Computed values

(101) face of alpha-cristobalite SiO2 carrying 4.9 hydroxyls per square nanometre as single silanols, O atom (in HHfI2O; bonded to H and Hf; accepting an H bond from O) of the adsorbed product of the step O-HfI3* + H2O → O-HfI2(OH)* + HI (earlier: HfI4 binds at O-H and loses I as HI), areal coverage of 0.61 per square nanometer / HSE06 ΔSCF on r2SCAN+rVV10 geometries (remark: not checked against measurements; the product may have lower forms) / XPS chemical shift of O 1s vs. O bonded to 2 H in H2O(g) -2.05 eV